Formula; Space group; Case; Functional; Remark; Result
Σ3 (441)/(225)[1-10] ATGB in CsCl-type RhAl; -; -; DFT-r2SCAN; not checked against measurements; "excess energy of the grain boundary per unit area 1.552 J/m2; areal excess volume 0.42 Å"
gas-phase Al(CH3)2Cl + SiCl4 ligand-exchange product complex before dissociation into Al(CH3)Cl2 and SiCl3CH3; -; S = 0; PW6B95-D3(BJ)//ωB97X-D3(BJ); not checked against measurements; ΔH(298 K) relative to separated reactants -126.0 kJ/mol
gas-phase bond fission of SiHCl3 yielding SiCl3 + H; -; -; ωB97M-V//ωB97X-D3(BJ); not checked against measurements; BDE at 0 K 3.93 eV
zircon (ZrSiO4); -; H at an interstitial site (H(i)), at the lowest point of the migration energy curve; DFT-r2SCAN; not checked against measurements; "lowest diagonal component of the elastic dipole tensor in its principal axes, for charge state +1 and a Fermi level at the valence band edge (positive if it swells the crystal) -0.3 eV; second-largest principal value of the elastic dipole tensor Pij at q = +1 with the Fermi level at the valence band edge (positive sign for expansion) 2.2 eV; most positive principal value of the elastic dipole tensor for charge state +1, Fermi level pinned at the VBM (positive for an expansive defect) 5.9 eV"
reaction Ru(tmm)(CO)* → Ru(tmm)* + CO* on Ru(10-11); -; tmm: trimethylenemethane; harmonic transition-state theory on RPBE//rev-vdW-DF2; -; "lg(k_fwd/s⁻¹) at 200 °C 11.8; lg(k_fwd/s⁻¹) at 300 °C 12.0; lg(k_fwd/s⁻¹) at 400 °C 12.2; log10 of the site-normalized backward rate constant in s⁻¹ at unit coverages, 300 °C 11.0"
6-atom Rh nanocluster on a single-layer 1T-SnS2 nanosheet; -; lowest in energy among the flat-lying isomers; r2SCAN+rVV10; the flat form isn't level; "minimum Rh-Rh interatomic distance in the cluster 2.47 Å; shortest interatomic distance to S in the surface 2.13 Å; total Bader charge of the cluster 0.77 e; cluster net spin magnetic moment from Hirshfeld analysis 1.6 μB; binding energy of the cluster to the surface, relative to the free cluster in the same frozen geometry (positive if bound) 14.35 eV"
m-zirconia; -; complex of H at an interstitial site and H at an interstitial site (H(i)–H(i)), charge state 0; DFT-r2SCAN; such values missed their lab check; "O 1s XPS binding energy shift from the pristine host (initial-state approximation, one atom 4.7 Å away from the defect center) 0.06 eV; O 1s XPS binding energy shift from the pristine host (initial-state approximation, one atom 4.8 Å away from the defect center) 0.06 eV"
calcium silver germanide CaAg2Ge2; I4/mmm; crystal structure from r2SCAN; DFT-PBEsol; -; "areal ballistic conductance for transport normal to the (001) plane 0.582 ×10¹⁵ S/m²; areal ballistic conductance for transport normal to the (100) plane 0.426 ×10¹⁵ S/m²; areal ballistic conductance for transport normal to the (110) plane 0.446 ×10¹⁵ S/m²; areal ballistic conductance for transport normal to the (101) plane 0.457 ×10¹⁵ S/m²; areal ballistic conductance for transport normal to the (111) plane 0.450 ×10¹⁵ S/m²"